Calculated properties

1. m-hafnium oxide, Rh(Hf), net spin 1 μB at charge 0 and 0 μB at charge -1: DD-r2SCAN (remark: such values missed their lab check) emission linewidth at 0 K for electron capture by the 0 charge state 0.53 eV